| Compound | Symmetry | System | Theory | Site-averaged aluminum 2p3/2 XPS binding energy calculated with a core hole [eV] | Largest Al 2p3/2 core-level shift between any two sites [eV] |
|---|---|---|---|---|---|
| TmPd4Al | I4/mmm, no. 139 | element: Al | r²SCAN, with a core hole | 72.64 | 0.00 |